Simulation summary

* SnS-type SnSiSSe monolayer with Si and S on top and Sn and Se on the bottom, uniform polarization switching, lattice not relaxed, at the highest-energy point of the path: r2SCAN+rVV10 (remark: not checked against measurements) Sn–S bond length for Sn in 5-fold coordination 2.49 Å, d_min(Sn–Se) for Sn with CN = 5 2.80 Å, longest Sn-Se distance for 5-coordinate Sn 3.32 Å, Si–Se bond length for Si in 3-fold coordination 2.36 Å, d_min(Si–S) for Si with CN = 3 2.59 Å, longest Si-S distance for 3-coordinate Si 2.63 Å